First-principles data

LAK with a full core hole on r2SCAN geometries run on non-crystalline InGaZnO4, O atom (of a hydroxyl; neighbours Ga at 1.92 Å (which has 4 O), In at 2.21 Å (6 O), Zn at 2.29 Å (5 O); H at 0.982 Å; 0.98 Å from the defect) at interstitial H (charge +1; as a hydroxyl; nearest metals Zn at 2.2 Å, Ga at 2.3 Å, In at 2.4 Å, In at 2.6 Å and Zn at 2.7 Å) (remark: such values missed their lab check; a learned potential made the glass) finished: shift in the O K-edge absorption threshold with respect to the same atom without the defect = 2.26 eV, O K-edge XAS spectral centroid relative to that of the same atom in the absence of the defect = 0.92 eV